DFT results

| Formula | Space group | System | Functional | Result |
|---|---|---|---|---|
| Rh₂LaP₂(100) | P4/nmm, #129 | film thickness 12.5 Å | HISS | calculated band gap Eg 0.00 eV |
| lisiguangite (BiPtCuS₃) | - | (001) slab, film thickness 18.7 Å | vdW-DF2 | electron affinity χ 4.50 eV |
| SnFe₃C | Pm3̄m, #221 | Pb-for-Sn substitution, sublattice concentration 1/8 | AM05 | density of states N(E) averaged over approximately EF ± 0.4 eV 1.143 states/eV per atom; spin polarization near the Fermi level -35.72 %; total magnetization of the cell 37.3 Bohr magnetons; maximum local spin moment 1.665 Bohr magnetons |
| ZrPdAs₂(100) | P4/nmm, #129 | film thickness 9.7 Å | optB88-vdW | electron work function 4.70 eV |
| CaAs(101̄0) | P6̄2m, #189 | film thickness 4.5 Å | HSE06 | calculated smallest direct gap 0.648 eV |
| RhCaN | P4/mmm, #123 | - | r²SCAN+SOC | density of states N(E) averaged over approximately EF ± 0.2 eV 0.396 states/eV per atom; Fermi velocity averaged over the Fermi surface 6.887 10⁵ m/s |
| Al₆CoRh₂Ru₃ | Immm, #71 | - | PBEsol | density of states N(E) averaged over approximately EF ± 0.4 eV 0.504 states/eV per atom; G_VRH 127.1 GPa; Young's modulus E in the Hill approximation 318.2 GPa; ν (Hill average) 0.252; polycrystalline longitudinal sound velocity 6.976 km s⁻¹; shear sound speed (polycrystalline) 4.019 km s⁻¹ |
| GeSi₂ | Amm2, #38 | neutral vacancy on the Si sublattice (site 4 of 4), supercell size: 36 atoms | HSE06 | calculated HOMO-LUMO energy gap ΔEHL 0.137 eV |
| In₂PAs | P4/mmm, #123 | - | HSEsol | density of states N(E) averaged over approximately EF ± 0.4 eV 0.439 states/eV per atom |
| Ni₂ZrCaSb₂ | R3m, #160 | - | PBEsol | volume per atom 19.7 Å3/atom |
| Pd₂HfTe₆ | P3̄m1, #164 | Br-for-Te substitution (site 2 of 3), sublattice concentration 1/24 | r²SCAN+D3(BJ) | a 4.008 Å; unit-cell parameter c 17.44 Å; average distance from the impurity site to the 3 nearest atoms 2.782 Å; change in average atomic volume -0.058 % |
| NbTiHfN₃(112̄0) | P3m1, #156 | film thickness 7.7 Å | r2SCAN | mean distance to the closest neighbouring atom 2.051 Å; extent of the slab's atomic coordinates along the surface normal 6.285 Å; smallest interatomic separation 1.964 Å |
| ZrSe₂I₂ | C2/m, #12 | 2D slab, 1 layer thick | HSE03+SOC | calculated smallest direct gap 1.809 eV |
| L12 Pd₃Pu | - | - | OFR2 | density of states N(E) averaged over approximately EF ± 0.2 eV 3.490 states/eV per atom; Fermi velocity averaged over the Fermi surface 1.048 10⁵ m/s |
| CrN(112̄0) | P6₃/mmc, #194 | film thickness 5.3 Å | PBEsol | magnetic moment 0.23 μB per atom |
| Pd4AgO8 | C2/m | (110) surface, 5.2 Å film | r²SCAN+rVV10 | density of states N(E) averaged over approximately EF ± 0.2 eV 0.526 states/eV per atom |